- Mg3HfZr2Ir3In3 in Imm2: LDA (remark: doubtful: it includes the strain energy of another functional's geometry) mixing energy relative to MgZrIrIn and MgHfIrIn in the F-43m structure -0.511 meV per atom